{"compound": "O(ads) on Mo(110) precovered with C5H5 at 2.3 groups/nm²", "system": "A = 1.75 nm²", "method": "rev-vdW-DF2", "d(O_ads–Mo_surf), shortest [angstrom]": 2.04}